First-principles data

Compound; Symmetry; Case; Functional; Remark; Result
polar orthorhombic (Pca21) Hf0.5Zr0.5O2 with Ce on 6.25% of the cation sites; -; film constrained in plane to the (111) net of the polar phase, biaxially strained by +2%, own lowest-energy orientation, alloy modeled by one Hf15Zr15Ce2O64 SQS; r²SCAN+rVV10; not checked against measurements; energy relative to the polar orthorhombic Pca2_1 film 0.0 meV per formula unit
amorphous Ga-Zn oxide (Ga:Zn = 1:1); -; "Ga atom (neighbours O at 1.78, 1.86, 1.90 and 1.91 Å; nearest metal Ga at 2.76 Å; 4.15 Å from the defect) at an O vacancy (charge +1; the missing O was bonded to 1 Ga and 3 Zn; nearest metals Zn at 1.9 Å, Zn at 1.9 Å, Ga at 2.0 Å, Zn at 2.1 Å and Zn at 3.7 Å)"; DFT-r2SCAN; "not checked against measurements; a learned potential made the glass; this method's Ga and In couplings were 30 to 70% too small in two measured radicals; the isotropic part lacks core polarization; this form is never the stable one in HSE06"; "A_iso(⁶⁹Ga) 146 MHz; smallest-magnitude principal component of the ⁶⁹Ga HFC tensor 140 MHz; ⁶⁹Ga hyperfine tensor eigenvalue of second-largest magnitude 141 MHz; largest-magnitude ⁶⁹Ga A-tensor principal component 155 MHz"
wurtzite gallium(III) nitride; -; gallium-on-nitrogen antisite defect, q = +3, S = 1/2, approximate Cs symmetry; DFT-HSE06; this charge is never the stable one; "spin population summed over all Ga atoms 0.65 electrons; spin population summed over all N atoms 0.35 electrons"
dissociative (e,2e) ionization of gas-phase Os(OH)4 to OH⁺ and neutral Os(OH)3; -; -; B2GP-PLYP-D3(BJ)//ωB97X-D3(BJ); "not checked against measurements; a ground state's spin is unsure"; thermochemical threshold Eth(0 K) 16.05 eV
gas-phase dissociative ionization e⁻ + WOCl4(OMe2) → WOCl4 + Me2O⁺ + 2 e⁻; -; -; PBE0-D3(BJ)//ωB97X-D3(BJ); not checked against measurements; thermochemical threshold Eth(0 K) 10.23 eV
gaseous ScOBr⁺; -; doublet, cation of: bromooxoscandium; ωB97X-D3(BJ); -; "d(Sc–O) 1.676 angstrom; d(Sc–Br) 2.476 angstrom; ∠Br–Sc–O 73 °"
alpha-quartz silicon dioxide; P3221; zirconium on the silicon site, charge -1, spin 1/2, about C2 symmetry, nucleus: Si with 4 O at 1.58 to 1.63 Å, 3.21 Å from the atom with the most spin, mean of 2 alike; r²SCAN on HSE06 geometries; "a lower, rearranged state exists; the isotropic part lacks core polarization"; "²⁹Si Fermi contact term 2.42 MHz; ²⁹Si anisotropic HFCC A_aniso (A∥ = A_iso + 2A_aniso) 0.32 MHz"
SF6 on the (001) face of fluorinated monoclinic HfO2 with 7.6 bridging F/nm²; -; non-dissociative adsorption, θ = 0.95 nm⁻²; r²SCAN+rVV10; "one of several forms of this termination; the surface is metastable, as it has a lower form"; "total Bader charge summed over the adsorbate atoms, net of nuclear charge -0.01 e; vacuum level shift ΔE_vac due to adsorption -0.40 eV"
Ca + Ba system (two neutral atoms in free space); -; most stable electronic state found, E = 0 for the dissociated atoms; scalar-relativistic Hartree-Fock; "not checked against measurements; the basis may hold a barely bound electron too tightly"; pair potential V(r) at r = 0.6 Å 1067.4 eV
gaseous Ti(OH); -; name: hydroxotitanium; ωB97X-D3(BJ); a ground state's spin is unsure; "vibrational wavenumber in the harmonic approximation (mode 1 out of 3, lowest first) 357 1/cm; vibrational wavenumber in the harmonic approximation (mode 2 out of 3, lowest first) 689 1/cm; vibrational wavenumber in the harmonic approximation (mode 3 out of 3, lowest first) 3955 1/cm"
gas-phase reaction ZrI4 + NH3 → ZrI3(NH2) + HI; -; -; r²SCAN-D4//PBE0-D3(BJ); not checked against measurements; reaction enthalpy ΔHr at T = 298 K 68.4 kJ/mol
bare RuAl(110) surface; -; C atom (bonded to 3 H and Ga) of intact adsorbed GaMe3, at a coverage of 1.00/nm²; RPBE ΔSCF on r²SCAN+rVV10 geometries; "not checked against measurements; at best metastable, as a reacted form is lower"; ΔBE(C 1s) vs. C bonded to 3 H and Ga in GaMe3(g) (adsorbate-free surface work function added) -1.68 eV
H/Ru(0001) (θ = 1 ML, fcc hollows); -; reaction SiMe3(NMe2) → SiMe3* + NMe2* (SiMe3(NMe2) = (dimethylamino)trimethylsilane), cell footprint 1.01 nm²; RPBE//r²SCAN+rVV10; r2SCAN+rVV10 missed its lab check on barriers; "ΔE‡ (from the adsorbed state) 2.99 eV; apparent activation energy relative to the separated reactants 3.40 eV"
CoSi2; Fm-3m; fluorite-type structure, in compression along [110], other stresses relaxed; DFT-r2SCAN; past the first instability in r2SCAN; "σ_true (compression positive) at compressive strain ε = 6% 8.57 GPa; σ_true (compression positive) at compressive strain ε = 8% 10.3 GPa; σ_true (compression positive) at compressive strain ε = 10% 11.5 GPa; σ_true (compression positive) at compressive strain ε = 12% 13.4 GPa; σ_true (compression positive) at compressive strain ε = 12.5% 13.4 GPa; σ_true (compression positive) at compressive strain ε = 13% 13.6 GPa"
C2H5* → CH3CH* + H* on Al/Sc-terminated Al3Sc(111); -; -; optB88-vdW//rev-vdW-DF2; the same calculation in rev-vdW-DF2 missed its lab check; forward barrier Ea,fwd, referenced to the adsorbed reactant 0.93 eV
cubic diamond (carbon); -; substitutional nitrogen dopant next to a substitutional arsenic dopant, charge 0, Cs symmetry, local vibrational mode: the only one found about its light atoms; HSE06 at r²SCAN's lattice; further local modes may be missing; harmonic wavenumber ν̃ 1499 1/cm
gas-phase reaction Rh(allyl)(cod) → Rh(allyl) + cod; -; cod: 1,5-cyclooctadiene; a collision-limit estimate on PBE0-D3(BJ); not checked against measurements; "log₁₀ of the upper-bound high-pressure-limit rate coefficient in s⁻¹ at 200 °C -12.2; log₁₀ of the upper-bound high-pressure-limit rate coefficient in s⁻¹ at 300 °C -6.6; log₁₀ of the upper-bound high-pressure-limit rate coefficient in s⁻¹ at 400 °C -2.7"
an adlayer of Cp on Si-terminated HfSi(210) (axes b < c < a); -; 2.14 nm² cell; rev-vdW-DF2; a forced packing, past saturation; "work function at an adsorbate density of 4.7 nm⁻² 4.25 eV; average Bader charge per adsorbate at a coverage of 4.7 nm⁻² -0.55 e"
the gas-phase reaction PH2(tBu) + HF → PH(tBu)F + H2; -; -; CCSD(T)//PBE0-D3(BJ); "not checked against measurements; the barrier from the reactants' complex may be much higher"; Δ‡H (one step, 298 K, from separated reactants) 251.5 kJ/mol
non-crystalline Si3N4 with 4.3 surface NH2 and 4.3 surface NH per square nanometer; -; "(benzene)(1,3-cyclohexadiene)ruthenium adsorbed on a full inhibitor layer of acetic acid (bound by AcOH + NH2* → C2H3O2* + NH3; 4.3 per nm²), cell footprint 1.16 nm²"; optB88-vdW//r²SCAN+rVV10; "not checked against measurements; one patch of a glass that a learned potential made; the slab has a lower form"; molecular adsorption energy (negative if bound) -1.02 eV
Cr + Br system (two neutral atoms in free space); -; lowest electronic state found, head-on collision, vs. center-of-mass energy; scalar-relativistic r²SCAN; not checked against measurements; "distance of closest approach r0 at E = 1000 eV 0.555 angstrom; distance of closest approach r0 at E = 3000 eV 0.3871 angstrom"
Sc2Ir5SiB2; P4/mbm; structure optimized with r2SCAN; PBEsol + Boltzmann transport with a constant mean free path; "the same calculation in r2SCAN missed its lab check; so anisotropic that a polycrystal's value can lie far from the mean"; Hall carrier density at 295 K from the absolute value of the average Hall coefficient 0.939 ×10²² cm⁻³
Ge(100)-(2×1), with one H on each dimer atom; -; etch step (*Ge)2(*GeH)GeF + HF(g) → (*Ge)(*GeH)GeF2 + *GeH (HF breaking the Ge-Ge back bond), 1.28 nm² cell; transition-state theory on RPBE//r²SCAN+rVV10; r2SCAN+rVV10 missed its lab check on barriers; "base-10 logarithm of the reaction rate in s⁻¹ per unoccupied site, starting from the gaseous reactant at 1 Torr and 25 °C -21.5; base-10 logarithm of the reaction rate in s⁻¹ per unoccupied site, starting from the gaseous reactant at 1 Torr and 250 °C -11.1; base-10 logarithm of the reaction rate in s⁻¹ per unoccupied site, starting from the gaseous reactant at 1 Torr and 600 °C -5.5; base-10 logarithm of the first-order rate constant in s⁻¹ for reaction of the adsorbed reactant at 25 °C -14.5"
LaLuO3 (perovskite); -; Pnma structure fully optimized at 0 GPa, pseudocubic axes chosen so that a ≤ b ≤ c; PBEsol on r²SCAN+rVV10 geometries; this method missed its lab check; "electronic contribution to the permittivity along a 4.52; ion-clamped dielectric constant along b 4.71; c-axis electronic dielectric constant 4.71"
sphalerite-type GaN with Si occupying 12.5% of the cation sublattice and compensating vacancies occupying 4.17% of it; -; fully relaxed Ga40Si6N48 supercell, one special quasi-random structure; DFT-r2SCAN; not checked against measurements; unit-cell dimension a 4.453 angstrom
amorphous In-Ga-Zn oxide (In:Ga:Zn = 1:2:1); -; O atom (bonded to 2 In and 1 Ga at 1.82 to 2.10 Å), defect-free, quenched sample 2; DFT-r2SCAN; "such values missed their lab check; a learned potential made the glass"; "NQCC C_Q for ¹⁷O 5.43 MHz; quadrupole asymmetry parameter η 0.10"
AlMe3 adsorbed on a free monolayer of WS2; -; non-dissociative adsorption, θ = 0.72 nm⁻²; RPA@PBEsol//r²SCAN+rVV10; "not checked against measurements; counts from the monomer, though the vapour can be largely dimers"; adsorption energy (negative if bound) -0.40 eV
reduced-density amorphous InGaZnO4 (ρ = 4.75 g cm⁻³); -; "O atom (bonded to 1 In, 1 Ga and 1 Zn; to 3 In and 1 Zn without the defect; 3.37 Å from the defect) at interstitial H (charge -1; as a hydroxyl; nearest metals Zn at 2.3 Å, In at 2.6 Å, In at 2.7 Å, In at 2.8 Å and Ga at 2.9 Å)"; DFT-r2SCAN; "not checked against measurements; a learned potential made the glass; metals trap two of the electrons, and in HSE06 such forms are almost never as stable as charge +1; includes a lasting rearrangement of the glass; without the cell's charged background, about 0.2 eV higher per unit of positive charge; with the core hole its sign may differ"; "initial-state O 1s core-level binding energy shift relative to the O average in the defect-free film -0.11 eV; initial-state oxygen 1s core-electron binding energy minus that of the same atom without the defect -0.75 eV"
amorphous SiOCN with 11 at.% H (Si40O40N18C10H14 model); -; reaction Si-C + NH3 → Si-NH2 + H-C of one molecule with one Si-C bond, at a typical Si–C linkage of 1.84 Å, target Si bonded to 1 O and 3 C, leaving C to 2 H and 2 Si, with Si–C–X angles of 105°, 109° and 114°; r²SCAN on r²SCAN+rVV10 geometries; "barely checked against measurements; the glass is a bond-switching model; probably about 0.2 eV too low, to judge by coupled cluster on molecules"; ETS (vs. free gas + empty glass) 2.81 eV
amorphous HfF4; -; reaction Hf(HCOO)3* + F* → Hf vacancy + HfF(HCOO)3(g) at a top Hf atom (originally bonded to 6 F), 1.39 nm² cell; r²SCAN+rVV10; "not checked against measurements; one site of one small amorphous model"; E_des of the etch product 3.96 eV
molybdenum phosphide; P-6m2; copper on the molybdenum site; PBEsol on r²SCAN geometries; not checked against measurements; heat of solution of copper (references: bulk Cu and bulk Mo) 2.46 eV
gaseous ZrCl3(NCO); -; name: trichloro(isocyanato)zirconium; ωB97M-V without VV10//ωB97X-D3(BJ); not checked against measurements; isotropic static electronic polarizability 15.9 Å³